Simulation summary

AcNpTiO6 in P312; DFT (r2SCAN); volume magnetization μ_0M 0.17 T
Rb3U2O7 in Cmcm; r²SCAN+U; electron density-of-states effective mass 31 m₀; conduction band effective density of states N_c at room temperature 4.4e+21 per cm³; separation between the lowest conduction band and the next one of the same spin 0.00 eV; spin splitting between the conduction band edges 0.04 eV; hole DOS effective mass 29 m₀; 300 K effective density of valence-band states N_V 4e+21 per cm³
Na2PbSe2O8 in R-3m, No. 166; DFT (r2SCAN); ΔE_hull 22 meV atom⁻¹; cohesive energy (E_coh) 3.78 eV atom⁻¹; density ρ 5.04 g/cc; DFT+SOC formation energy -1.231 eV atom⁻¹
AcCrO4F in C2/m; DFT (r2SCAN); electron band mass 2.70 m₀
YMnNiSi2 (yttrium manganese nickel silicide) in I-4m2, No. 119; r²SCAN + SOC; magnetocrystalline anisotropy K -0.50 MJ/m³; MCA energy -0.25 meV per magnetic atom; magnetization due to electron spin 0.58 T
C12H12O3 in P-1, No. 2; r²SCAN + SOC; spin splitting of the valence band 0.00 meV; valence-band spin-splitting coefficient α 0.00 eV Å; conduction-band spin splitting 0.00 meV; spin-splitting coefficient α_CB 0.00 eV Å
NiTeSe4 in C2/m, No. 12; r²SCAN+rVV10; total magnetic moment per atom 0.05 μ_B/atom
AgPuCl6 in R-3; r²SCAN+U; average Bader volume of Ag 18.1 Å^3; average Bader volume of Pu 17.1 Å^3; average Bader volume of Cl 30.5 Å^3